Computed values

- the reaction RhCp(CO)2* → RhCp(CO)* + CO* on Rh(211) precovered with 7.9 O per nm², 1.78 nm² cell: harmonic transition-state theory on r²SCAN+rVV10//rev-vdW-DF2 (remark: the same calculation in rev-vdW-DF2 missed its lab check on clean surfaces' barriers; the barrier may be too high, as the path starts above the reactants' lowest state; the layer rearranges into a higher form than its reference, and a lower one may exist; the slab's lower magnetic state isn't used; may be too fast, as any rise to the separated fragments isn't counted) log10 of the reactive sticking probability at 300 °C, assuming no blocking by the layer 0.0
- surface reaction SiH2I2(ad) → SiHI2(ad) + H(ad) on the Si termination of C54-TiSi2(111) in the presence of 10.3 preadsorbed Cl atoms per nm², A = 1.36 nm²: harmonic transition-state theory on optB88-vdW//rev-vdW-DF2 (remark: the same calculation in rev-vdW-DF2 missed its lab check on clean surfaces' barriers; the layer has a lower arrangement that the search missed; the surface itself rearranges; counts from the reactant's rearranged layer; may include a further rebuilding of the surface; the barrier may be too low, as DFT didn't follow the whole path) log10 of the reactive sticking probability at 300 °C, assuming no blocking by the layer -12.7
- reaction Ru(chd)(CO)3* → Ru(chd)(CO)2* + CO* on Ru(10-15) precovered with 5.9 CO per nm², 1.69 nm² cell, chd: 1,3-cyclohexadiene: harmonic transition-state theory on rev-vdW-DF2 (remark: this method missed its lab check on clean surfaces' barriers; any barrier to entering the layer is left out; may be too fast, as any rise to the separated fragments isn't counted) log10 of the reactive sticking probability at 300 °C, assuming no blocking by the layer 0.0
- the reaction TaCl5* → TaCl4* + Cl* on Si-terminated TaSi2(10-12) precovered with 13.8 H per nm², 1.53 nm² cell: harmonic transition-state theory on rev-vdW-DF2 (remark: this method missed its lab check on clean surfaces' barriers; the surface itself rearranges; any barrier to entering the layer is left out; may be too fast, as any rise to the separated fragments isn't counted) log10 of the reactive sticking probability at 300 °C, assuming no blocking by the layer -5.6
- the reaction HCl* → Cl* + H* on Al-terminated Al3Ta(110) precovered with 8.6 Cl per nm², 1.4 nm² cell: harmonic transition-state theory on RPBE//rev-vdW-DF2 (remark: the layer has a lower arrangement that the search missed; the surface itself rearranges; may include a further rebuilding of the surface) log10 of the reactive sticking probability at 300 °C, assuming no blocking by the layer -12.8
- bond-breaking step MoBr4* → MoBr3* + bromine adatom on molybdenum (110) with a preadsorbed CO density of 10.7 nm⁻², A = 1.12 nm²: harmonic transition-state theory on RPBE//rev-vdW-DF2 (remark: any barrier to entering the layer is left out; may be too fast, as any rise to the separated fragments isn't counted) log10 of the reactive sticking probability at 300 °C, assuming no blocking by the layer -17.1
- cleavage of WO2Cl2* into WO2Cl* + Cl* on a tetragonal WSi2(112) slab terminated by Si and pre-covered by 4.8 CH3 per nm², A = 1.24 nm²: harmonic transition-state theory on r²SCAN+rVV10//rev-vdW-DF2 (remark: the same calculation in rev-vdW-DF2 missed its lab check on clean surfaces' barriers; the barrier may be far too high, as the path may not begin at the reactant's lowest pose; the saddle has no imaginary mode on a rigid slab; the surface itself rearranges; the layer rearranges into a higher form than its reference, and a lower one may exist; may be too fast, as any rise to the separated fragments isn't counted) log10 of the reactive sticking probability at 300 °C, assuming no blocking by the layer -5.7
- the reaction AlH(CH3)2* → AlH(CH3)* + CH3* on Al/Ni-terminated NiAl(110) precovered with 2.4 (Cp) per nm², 1.64 nm² cell: harmonic transition-state theory on rev-vdW-DF2 (remark: this method missed its lab check on clean surfaces' barriers; the search may have missed a lower arrangement of the layer; any barrier to entering the layer is left out) log10 of the reactive sticking probability at 300 °C, assuming no blocking by the layer 0.0
- Si2H6* → 2 SiH3* on Si-terminated CoSi2(111) with 6.3 CH2CHCH2/nm² preadsorbed, A = 1.12 nm²: harmonic transition-state theory on RPBE//rev-vdW-DF2 (remark: the surface itself rearranges; the search may have missed a lower arrangement of the layer; no saddle, and the path may rise further) log10 of the reactive sticking probability at 300 °C, assuming no blocking by the layer -27.8
- Al(CH3)2Cl* → Al(CH3)2* + Cl* on Br-precovered, Al-terminated Al3Ti(110) (8.6 Br/nm²), A = 1.4 nm²: harmonic transition-state theory on optB88-vdW//rev-vdW-DF2 (remark: the same calculation in rev-vdW-DF2 missed its lab check on clean surfaces' barriers; the layer has a lower arrangement that the search missed; the surface itself rearranges; counts from the reactant's rearranged layer; the top may be too high, as its layer is in a higher form than the reactant's; may include a further rebuilding of the surface; may be too fast, as any rise to the separated fragments isn't counted) log10 of the reactive sticking probability at 300 °C, assuming no blocking by the layer -15.2
- reaction Al(iPr-amd)(CH3)2* → Al(iPr-amd)(CH3)* + CH3* on Al-terminated θ-CuAl2(001), iPr-amd: N,N'-diisopropylacetamidinate: harmonic transition-state theory on r²SCAN+rVV10//rev-vdW-DF2 (remark: the same calculation in rev-vdW-DF2 missed its lab check on barriers; the barrier may be too low, as DFT didn't follow the whole path) reactive sticking coefficient at 300 °C (log10) -1.9
- Zn(C2H5)2* dissociation to Zn(C2H5)* + C2H5* on Ir(111) with 3.1 acac/nm² preadsorbed, 1.61 nm² cell, acac: acetylacetonate: harmonic transition-state theory on RPBE//rev-vdW-DF2 (remark: the layer has a lower arrangement that the search missed; the layer rearranges into a higher form than its reference, and a lower one may exist; the search may have missed a lower arrangement of the layer; getting through the layer probably has a higher barrier; may be too fast, as any rise to the separated fragments isn't counted) log10 of the reactive sticking probability at 300 °C, assuming no blocking by the layer -28.1